Calculated properties

InAl3P2Sb2 (Cm, No. 8), sheared by +1.5% between the [010] and [001] axes / SevenNet-0 (machine-learned potential) / E_strain: 0.318 meV atom⁻¹ / shear stress τ: 0.254 GPa
rock-salt SrO (Fm-3m, No. 225), uniaxially strained by -2.4% along [111], zero transverse strain / PET-MAD-S 1.6 (machine-learned potential) / E_strain: 5.148 meV atom⁻¹ / uniaxial tensile stress (negative in compression): -3.961 GPa
Zr2VAl3 (R-3m, No. 166), under uniaxial strain of -2.4% in the [0001] direction / PET-OMat-S (machine-learned potential) / E_strain: 5.151 meV atom⁻¹ / uniaxial tensile stress (negative in compression): -3.803 GPa
β-MoGe2 (I4/mmm), +1.5% shear strain between [001] and [100] / PET-MAD-S 1.6 (machine-learned potential) / E_strain: 1.591 meV atom⁻¹ / shear stress τ: 2.269 GPa
Hg4Zn3Se2Te5 (R3m, No. 160), under biaxial strain of +2.4% in the (11-20) plane / Stillinger-Weber (force field) / E_strain: 7.685 meV atom⁻¹ / average in-plane normal stress (+ tensile, − compressive): 1.693 GPa
Zn3MoN4 (Pmn21, No. 31), under biaxial strain of -3% in the (001) plane / r2SCAN / E_strain: 20.63 meV atom⁻¹ / average in-plane normal stress (+ tensile, − compressive): -9.350 GPa
α-PbO2-type SnO2, sheared by +5.4% between the [010] and [100] axes / PBEsol / E_strain: 12.42 meV atom⁻¹ / shear stress τ: 6.149 GPa
B19 TiPt (Pmma), +1% biaxial strain in the (001) plane / EAM (force field) / E_strain: 1.994 meV atom⁻¹ / average in-plane normal stress (+ tensile, − compressive): 1.950 GPa
Ca3ZnO4 (Cmmm, No. 65), under uniaxial strain of -0.8% in the [001] direction / LDA / E_strain: 0.405 meV atom⁻¹ / uniaxial tensile stress (negative in compression): -1.321 GPa
Pd2CuSn (I4/mmm), -3% biaxial strain in the (010) plane / r2SCAN (remark: doubtful) / E_strain: 8.334 meV atom⁻¹
berndtite (SnS2) (P-3m1, No. 164), under biaxial strain of +1.6% in the (10-10) plane / rVV10 / E_strain: 2.833 meV atom⁻¹ / average in-plane normal stress (+ tensile, − compressive): 1.157 GPa
MgAgCl3 (P-31m, No. 162), under biaxial strain of +2.4% in the (11-20) plane / PBEsol / E_strain: 2.873 meV atom⁻¹ / average in-plane normal stress (+ tensile, − compressive): 0.793 GPa
wurtzite InSb (P63mc, No. 186), sheared by +1.5% between the [0001] and [1-100] axes / TPSS / E_strain: 0.388 meV atom⁻¹ / shear stress τ: 0.231 GPa
Ag2HgGeTe4 (I-42m, No. 121), under biaxial strain of +1% in the (100) plane / rev-vdW-DF2 / E_strain: 0.582 meV atom⁻¹ / average in-plane normal stress (+ tensile, − compressive): 0.308 GPa
AgGaSe2 (P-4m2, No. 115), under uniaxial strain of +2.4% in the [110] direction / r2SCAN / E_strain: 1.231 meV atom⁻¹ / uniaxial tensile stress (negative in compression): 0.703 GPa
VNi6Bi (P4/mmm, No. 123), -3% biaxial strain parallel to (001), zero out-of-plane strain / N12 / E_strain: 30.13 meV atom⁻¹ / average in-plane normal stress (+ tensile, − compressive): -14.21 GPa
La2GeMoO8 (I-4, No. 82), +2.4% biaxial strain parallel to (001), zero out-of-plane strain / r²SCAN+SOC / E_strain: 14.69 meV atom⁻¹ / average in-plane normal stress (+ tensile, − compressive): 6.754 GPa
Sn5S2Te3 (Cm, No. 8), under biaxial strain of +2% in the (001) plane / LDA / E_strain: 4.135 meV atom⁻¹ / average in-plane normal stress (+ tensile, − compressive): 1.170 GPa
Nb5Fe (P4/mmm, No. 123), under biaxial strain of -0.8% in the (001) plane / MACE-MPA-0 (machine-learned potential) / E_strain: 2.021 meV atom⁻¹ / average in-plane normal stress (+ tensile, − compressive): -2.407 GPa
In5GaP5As (P3m1, No. 156), under biaxial strain of -2% in the (11-20) plane / r²SCAN+SOC / E_strain: 8.855 meV atom⁻¹ / average in-plane normal stress (+ tensile, − compressive): -2.832 GPa
3R-WS2, sheared by +2.25% between the [11-20] and [0001] axes / MACE-MPA-0+D3(BJ) (machine-learned potential) / E_strain: 0.259 meV atom⁻¹ / shear stress τ: 0.239 GPa
zinc-blende InP, -2.25% biaxial strain parallel to (110), zero out-of-plane strain / PBEsol / E_strain: 13.45 meV atom⁻¹ / average in-plane normal stress (+ tensile, − compressive): -3.922 GPa
α′-Ag3In (Pm-3m), -0.5% uniaxial strain along [111] / LAK (remark: doubtful: the k-mesh, or the interpolation on it, may be too coarse) / E_strain: 0.019 meV atom⁻¹ / uniaxial tensile stress (negative in compression): -0.134 GPa
B7NP6 (I-4m2), -3.6% uniaxial strain along [001] / PET-MAD-S 1.6 (machine-learned potential) / E_strain: 14.73 meV atom⁻¹ / uniaxial tensile stress (negative in compression): -11.68 GPa